[r²SCAN+rVV10] SrRh (R-3m): overall nucleus-to-nucleus thickness of the 2D sheet = 3.79 Å, monolayer strain on release from the crystal = 1.6 %, centre-to-centre layer separation in the crystal = 8.12 Å, shortest distance between atoms in adjacent layers = 4.77 Å
[HSE06] reidite (ZrSiO4) (I41/a), (001) surface, ending in 2 O over ZrSi, from the bulk band edges: ionization potential (IP) = 8.73 eV
[HSE06] CdSO4 (Cmcm), (010) surface, ending in 2 O over S, from the bulk band edges: electron affinity = 4.45 eV
[r²SCAN+rVV10] Ta2Mo2O11 (R-3m): NN Mo–O separation = 1.70 Å, NN Ta–O separation = 1.91 Å
[r²SCAN with HSE06 band edges] ordered ZnTe0.125Se0.875 (F-43m), substitutional Er impurity at the Zn site (Er_{Zn}), lattice site 16e (0.62, 0.62, 0.62), growth environment where the defect forms most readily: formation energy (E_F = E_g/2) = 0.91 eV
[r²SCAN+rVV10 with HSE06 band edges] wurtzite CdTe, substitutional F impurity at the Te site (F_{Te}): PL band width W(300 K) for hole capture by the -1 state = 0.34 eV
[HSE06] C14H12CdN8S2(011) (P-1), H (out of HN) termination above H (out of CH), H, C (out of CS) and H, from the bulk band edges: ionization potential (IP) = 6.31 eV
[HSE06] 4H-SiC (P63mc), vacancy–O defect pair (Va_{Si}–O_{i}) (remark: v_Si–O_i(-2) can rearrange into a lower defect; v_Si–O_i can rearrange into a lower defect): (-1/-2) double acceptor level above the valence band = 2.64 eV, (-1/-2) double acceptor level below the conduction band = 0.50 eV